Calculated properties

| crystal | system | method | remark | result |
|---|---|---|---|---|
| gas-phase dissociative ionization e⁻ + La(NEtMe)2(OH) → La(NEtMe)(OH)⁺ + NEtMe + 2 e⁻ | - | PBE0-D3(BJ)//ωB97X-D3(BJ) | not checked against measurements | thermochemical threshold energy at 0 K 7.88 eV |
| gaseous Ni(dmap) | name: (1-dimethylamino-2-propoxo)nickel | binary-encounter-Bethe (BEB) theory on Hartree-Fock orbitals with an ωB97M-V threshold | not checked against measurements; Hartree-Fock's electronic state differs from DFT's, so it's rougher | electron-impact ionization rate coefficient (Maxwellian electrons, kT = 2 eV) 1.7e-15 m³/s; electron-impact ionization rate coefficient (Maxwellian electrons, kT = 3 eV) 7.8e-15 m³/s; electron-impact ionization rate coefficient (Maxwellian electrons, kT = 5 eV) 3.4e-14 m³/s; electron-impact ionization rate coefficient (Maxwellian electrons, kT = 10 eV) 1.4e-13 m³/s |